Computed values

LaCuAl$_3$ in I4mm
functional: mBEEF
average DOS within approximately ±0.2 eV of the Fermi level: 0.261 states/eV per atom

KSrAs in F-43m
functional: RS-DDH
calculated VBM–CBM gap: 1.89 eV

BAl$_3$P$_3$As in Pm
functional: mTASK
directional harmonic mean hole mass ⟨1/m$_h$*⟩⁻¹: 0.398 m₀

Hg$_2$Ag$_3$ in C2/m
functional: MACE-MPA-0 (machine-learned potential)
frequency of the lowest Γ-point optical mode (negative values denote imaginary frequencies): 54.70 1/cm

Ti$_3$Ge in I4/mmm
functional: r²SCAN
remark: without LO-TO splitting
maximum zone-center phonon frequency (no LO-TO splitting): 299 1/cm

In$_2$GaNAs$_2$ in P3m1
functional: rev-vdW-DF2
average DOS within approximately ±0.2 eV of the Fermi level: 0.116 states/eV per atom

La$_4$N$_2$S$_3$ in C2/c, +3% uniaxial strain along [010], other dimensions held
functional: DD-PBE0
calculated VBM–CBM gap: 2.79 eV

CdHgS$_2$ in Cm
functional: MACE-MPA-0 (machine-learned potential)
E$_{form}$: -0.39 eV per atom